First-principles data

InAlN2 (Cm, #8), substitutional Zr impurity at the Al site by a hydrogen-like model (on r2SCAN+rVV10's band mass) (remark: a hydrogen-like estimate) → Zr's donor level below the conduction-band bottom 0.03 eV, defect's deepest level, from the nearer band edge 0.03 eV